ordered In₀.₇₅Ga₀.₂₅Sb [No. 215] was studied in DFT (PBE), where its B0 equals 38 GPa. MgZnSiGeO₆ [No. 146] was studied in MACE-MPA-0 (machine-learned potential), where its elastic Debye temperature θD equals 643.6 K. A two-dimensional (2D) nanosheet of In₄Te₂SeS [No. 6] (N = 2 layers) was studied in PBE+D3(BJ), where its cleavage energy equals 0.33 J/m². Substitutional oxygen on the carbon site (O_C) (site 1 of 2) in HfTa₂C₃ [No. 12] (sublattice concentration 1/15) was studied in DFT (r2SCAN), where its lattice parameter a equals 5.520 angstrom, its b-axis lattice constant equals 9.608 angstrom, its c equals 3.199 angstrom, its doped-site bond distance d_avg, averaged over the 6 nearest neighbours equals 2.358 angstrom and its relative change in volume per atom equals 0.160 %.